Computed values

We ran MACE-MPA-0 (machine-learned potential) on orthorhombic AgO3Ru (#47) and found that its formation enthalpy is -0.79 eV atom⁻¹.
When rhombohedral ordered GaP0.6As0.4 (#160) is calculated with DFT-LDA, the formation enthalpy is -0.38 eV atom⁻¹.
When monoclinic Au2Fe2La3 (#12) is calculated with OFR2 (remark: doubtful: it includes the strain energy of another functional's geometry), the formation enthalpy is -0.38 eV atom⁻¹.
We ran PET-OMAD-S (machine-learned potential) on MgHg7SSe7 (P3m1) and found that its formation enthalpy is -0.32 eV atom⁻¹.
We ran r²SCAN+D3(BJ) on orthorhombic GaO4V (#63) and found that its formation enthalpy is -2.34 eV atom⁻¹.
We ran DFT-LDA on rhombohedral AlAs3In3P (#160) and found that its formation enthalpy is -0.28 eV atom⁻¹.
We ran r²SCAN on rhombohedral Ga4HgP4S (#160) and found that its formation enthalpy is -0.47 eV atom⁻¹.
We ran DFT-LDA on TiTaAl2 (Pmmm) and found that its formation enthalpy is -0.34 eV atom⁻¹.
When tetragonal AsBr2Cl4Cs2Na (#139) is calculated with MS-B86bl, the formation enthalpy is -1.37 eV atom⁻¹.
When Cd2Hg5Te7 (R3m) is calculated with GGA-PBEsol, the formation enthalpy is -0.21 eV atom⁻¹.
When monoclinic Bi2CdSe2Te2 (#5) is calculated with DFT-LDA, the formation enthalpy is -0.15 eV atom⁻¹.
When tetragonal BrCl5Cs2Si (#107) is calculated with SCAN, the formation enthalpy is -1.76 eV atom⁻¹.